DFT results

HISS run on TiRu2NiAl2 in P4mm finished: DOS near E_F (about ±0.4 eV) = 0.234 states/eV per atom
r2SCAN run on Co4PdNi in Amm2, (010) surface, 5.1 Å film finished: calculated band gap = 0.00 eV
r2SCAN run on tetragonal Hf3Mn2Ir in No. 123, Ni_Mn defect, site fraction 1/8 finished: energy of substitution = -0.87 eV
rev-vdW-DF2 run on Sc2InN3 in Pmmm, Cd substituting for In, 1 in 4 (remark: doubtful: it includes the strain energy of another functional's geometry) finished: energy of substitution = 1.38 eV